Simulation summary

an individual Cu ad-atom on Cu(100) whose topmost layer has one in four atoms replaced by Co was studied in r2SCAN+rVV10 (remark: this method missed its lab check on metal adatoms; the added element's arrangement is assumed), where its adsorption energy from the free atom (negative if bound) equals -3.447 eV.
Rh/Ru(101̄0) (single adatom) was studied in PBEsol (remark: the same calculation in r2SCAN+rVV10 missed its lab check on metal adatoms), where its adsorption energy from the free atom (negative if bound) equals -6.484 eV.